First-principles data

Formula, Space group, Case, Theory, Density of states within about 0.2 eV of the Fermi level [states/eV per atom]
Co1 Cu1 In1 Sb1, "P2/m, #10", -, mBEEF, 0.475
LaCu3Al2, P6/mmm, on the lattice of LaAg3Al2, HSE12s, 0.587